Q: What does r2SCAN on HSE06 geometries give for O in an interstitial position complexed with a B substitutional on Si in 4H-silicon carbide in P6$_3$mc (4H polytype, charge 0, spin 1/2, on the hexagonal site of Si, about C1 symmetry, nucleus: C with 4 Si at 1.87 to 1.89 Å, 2.83 Å from the atom with the most spin, mean of 2 alike)?
A: The net unpaired spin inside the atomic Voronoi polyhedron is 0.045 electrons.

Task: estimate the r2SCAN on HSE06 geometries result for H in an interstitial position complexed with a P substitutional on Si in alpha-quartz silica (charge +1, spin 1/2, about C1 symmetry, nucleus: Si with 4 O at 1.59 to 1.68 Å, 2.83 Å from the atom with the most spin) (remark: this charge is never the stable one).
Answer: net unpaired spin inside the atomic Voronoi polyhedron 0.001 electrons

Q: What does DD-PBE0 on HSE06 geometries give for C on N's site next to Ge on Si's site in beta-Si3N4 in P63/m (charge 0, spin 1/2, on the N site with 3 Si at a mean 1.73 Å, about Cs symmetry, nucleus: Si with 3 N at 1.73 Å and 1 C at 1.80 Å, 1.8 Å from the atom with the most spin, mean of 2 alike)?
A: The net unpaired spin inside the atomic Voronoi polyhedron is 0.018 electrons.

Task: estimate the PBEsol on HSE06 geometries result for F in an interstitial position complexed with substitutional Pt in diamond cubic silicon (charge 0, spin 1/2, about Cs symmetry, nucleus: Pt with 4 Si at 2.25 to 2.35 Å, part of the defect and with the most spin) (remark: not a gapped ground state in this method; sensitive to the k-mesh).
Answer: net unpaired spin inside the atomic Voronoi polyhedron 0.130 electrons

Q: What does DD-PBE0 on HSE06 geometries give for B in an interstitial position in monoclinic hafnium oxide in P2$_1$/c (charge 0, spin 1/2, about C1 symmetry, nucleus: Hf with 7 O at 2.10 to 2.21 Å and 1 B at 2.36 Å, 2.36 Å from the atom with the most spin) (remark: this charge is never the stable one)?
A: The net unpaired spin inside the atomic Voronoi polyhedron is 0.217 electrons.

Task: estimate the PBEsol on HSE06 geometries result for a Re substitutional on Ga in IGZO (InGaZnO$_4$) in P2/m (Ga and Zn ordered in rows, charge +3, spin 1/2, about Cs symmetry, nucleus: In with 6 O at 2.11 to 2.36 Å, 3.72 Å from the atom with the most spin, mean of 2 alike).
Answer: net unpaired spin inside the atomic Voronoi polyhedron 0.003 electrons

Q: What does DD-PBE0 on HSE06 geometries give for a Sb substitutional on Si in disilicon dinitride oxide (Si$_2$N$_2$O) in Cmc2$_1$ (charge 0, spin 1/2, about C1 symmetry, nucleus: Si with 1 O at 1.64 Å and 3 N at 1.71 to 1.73 Å, 3.09 Å from the atom with the most spin)?
A: The net unpaired spin inside the atomic Voronoi polyhedron is 0.000 electrons.

Q: What does DD-PBE0 on HSE06 geometries give for O on As's site next to a vacancy of Ga in zinc-blende GaAs in F-43m (charge -1, spin 1/2, about Cs symmetry, nucleus: Ga with 4 As at 2.44 to 2.47 Å, 2.44 Å from the atom with the most spin, mean of 2 alike)?
A: The net unpaired spin inside the atomic Voronoi polyhedron is 0.008 electrons.